DFT results

| crystal | symmetry | system | functional | result |
|---|---|---|---|---|
| θ-Al₂Cu | - | pressurized to 6 GPa | LDA | electronic density of states near the Fermi level (within about 0.2 eV) 0.326 states/eV per atom |
| barium tin tetrafluoride | No. 129 | -1.6% isotropic strain within the (001) plane | PBE+D3(BJ) | strain along the (001) plane normal 2.030 % |
| Cu₂PdSn | No. 187 | - | PBE | formation enthalpy 0.07 eV/atom |
| chromic anhydride | No. 40 | -2.4% isotropic strain within the (001) plane | PBE+D3(BJ) | longest center-to-vertex distance in the O coordination polyhedron 1.749 angstrom; strain along the (001) plane normal 1.857 % |